Calculated properties

monoclinic Ga4B4As6BiSb in #6 by HSEsol → theoretical direct band gap 0.673 eV
tetragonal titanium orthosilicate in #119 by sX-LDA → theoretical direct band gap 4.082 eV
BaCaAl4O8 in Pm by EV93 → theoretical direct band gap 4.876 eV
rhombohedral K4HgP2 in #166 by vdW-DF-cx → theoretical direct band gap 1.217 eV
Ga5Al3Se5S3 in P3m1, -0.75% uniaxial strain along [1-100] by rev-vdW-DF2 → theoretical direct band gap 1.243 eV
monoclinic ZnGa2SnN4 in #6 by HSEsol → theoretical direct band gap 1.436 eV
rhombohedral Na3Ag3Sb2 in #166 by Hartree-Fock → theoretical direct band gap 5.616 eV
orthorhombic KBa2BiO5 in #71, -0.5% biaxial strain in the (010) plane by DD-RSH-CAM → theoretical direct band gap 4.600 eV